compound	symmetry	case	theory	result
nickel orthoborate kotoite	-	(112)-oriented surface	DFT (r2SCAN)	surface energy 1.1 J/m²
ordered Hg0.5Zn0.5SnAs2	I-4, tetragonal	-	the study of doping limits (r2SCAN+rVV10, against HSE06's band edges)	n-type doping limit below the conduction-band bottom -0.66 eV; p-type doping limit above the valence-band top 0.12 eV; lower doping limit -0.66 eV